Sn2GeSi [R3m, no. 160] | GGA-PBEsol | mean atomic volume: 28 Å³ per atom
cubic double perovskite Ba2ZnWO6 | GGA-PBEsol | lowest optical phonon frequency at Γ (imaginary shown as negative): 105.5 cm-1